DFT results

At the r²SCAN+rVV10 level, Ba/W co-substituted Pca2₁ ZrO₂ (Ba on 3.12% of cation sites, W on 3.12% of cation sites) (0 GPa, Zr₃₀BaWO₆₄ quasirandom supercell, single configuration) shows a crystal density of 6.159 g cm⁻³ and an effective infrared-active mode frequency of 287 cm-1.

At the r²SCAN+rVV10 level, Cd-doped wurtzite ZnO with Cd on 8.33% of cation sites ((0001) layer biaxially strained by -2%, one Zn₄₄Cd₄O₄₈ quasirandom cell, no configurational averaging) shows a crystal density of 6.007 g cm⁻³, an effective polar-mode frequency perpendicular to the c-axis of 406 cm-1 and an effective polar phonon frequency along c of 405 cm-1.